Simulation summary

formula & system & functional & remark & result \\
\hline
W adatom on a free-standing 1H-MoS$_2$ monolayer containing a single top-layer S vacancy & at the highest point of the minimum-energy path through the sheet & r2SCAN+rVV10 & - & height above the mid-plane of the sheet 0.29 Å; net atomic charge of W from Bader analysis 0.98 e; atomic moment of tungsten by Hirshfeld analysis 0.04 μB; total spin magnetic moment 0 μB; shortest tungsten–sulfur distance 2.32 Å; shortest tungsten–molybdenum distance 2.39 Å \\
one Al atom on free-standing monolayer 1T-HfSe2 with one Se vacancy in the upper face & where it lands from below & r2SCAN+rVV10 & this method missed its lab check & height above the mid-plane of the sheet -3.24 Å \\
Ru adatom on a free-standing 1H-MoSe$_2$ monolayer containing a single top-layer Se vacancy & at its adsorption site for approach from above & r2SCAN+rVV10 & this method missed its lab check & height above the mid-plane of the sheet 1.86 Å \\
Ga adatom on a free-standing 1H-MoS$_2$ monolayer containing a single top-layer S vacancy & at the highest point of the minimum-energy path through the sheet & r2SCAN+rVV10 & - & height above the mid-plane of the sheet -0.51 Å; net atomic charge of Ga from Bader analysis 0.42 e; atomic moment of gallium by Hirshfeld analysis 0.03 μB; total spin magnetic moment 1 μB; shortest gallium–sulfur distance 2.16 Å; shortest gallium–molybdenum distance 2.34 Å \\
one Ag atom on free-standing monolayer h-BN with a single N vacancy & where it lands from above & r2SCAN+rVV10 & this method missed its lab check & height above the mid-plane of the sheet 2.09 Å \\
Na adatom on a free-standing 1H-WS$_2$ monolayer containing a single top-layer S vacancy & adsorption geometry, approach from the underside & r2SCAN+rVV10 & this method missed its lab check & height above the mid-plane of the sheet -3.59 Å \\
W adatom on a free-standing 1H-WSe$_2$ monolayer containing a single top-layer Se vacancy & at its adsorption site for approach from above & r2SCAN+rVV10 & this method missed its lab check & height above the mid-plane of the sheet 1.83 Å \\
W single atom + V_S(top) in free-standing 1T-TiS$_2$ monolayer & at the highest point of the minimum-energy path through the sheet & r2SCAN+rVV10 & a lower path may be missing; the highest hop lies on one face, not in the crossing & height above the mid-plane of the sheet 1.91 Å; net atomic charge of W from Bader analysis 0.42 e; atomic moment of tungsten by Hirshfeld analysis 0.99 μB; total spin magnetic moment 1.07 μB; shortest tungsten–sulfur distance 2.35 Å; shortest tungsten–titanium distance 2.35 Å \\
In single atom + V_S(top) in free-standing 1T-ZrS$_2$ monolayer & at the highest point of the minimum-energy path through the sheet & r2SCAN+rVV10 & the saddle is unconfirmed & height above the mid-plane of the sheet -0.56 Å; net atomic charge of In from Bader analysis 0.45 e; shortest indium–sulfur distance 2.46 Å; shortest indium–zirconium distance 2.73 Å; energy cost of deforming the sheet 3.00 eV \\
Ta adatom on a free-standing 1H-MoSe$_2$ monolayer containing a single top-layer Se vacancy & at the highest point of the minimum-energy path through the sheet & r2SCAN+rVV10 & the path crosses beside the opening & height above the mid-plane of the sheet -3.40 Å; net atomic charge of Ta from Bader analysis 0.80 e; atomic moment of tantalum by Hirshfeld analysis 3.00 μB; total spin magnetic moment 3 μB; shortest tantalum–selenium distance 2.48 Å; energy cost of deforming the sheet 0.20 eV \\
Cr adatom on free-standing 1L 1H-WS$_2$ with a V_W + 3V_S defect complex of adjacent sites, cut from the upper face & at its adsorption site for approach from above & r2SCAN+rVV10 & this method missed its lab check & height above the mid-plane of the sheet -0.09 Å \\
Li adatom on a free-standing 1H-WS$_2$ monolayer with a nearest-neighbour S divacancy in the top layer & at its adsorption site for approach from above & r2SCAN+rVV10 & this method missed its lab check & height above the mid-plane of the sheet 2.43 Å \\